Formula; Symmetry; System; Theory; Shortest Si–O bond length at peak stress among bonds present in the unstrained crystal [Å]; Maximum Si–O bond length at peak stress (bonds as defined in the unstrained crystal) [Å]
silicon(IV) oxide; P3₁21, trigonal; α-quartz phase, under uniaxial compressive stress along [101̄0]; r2SCAN; 1.6; 1.63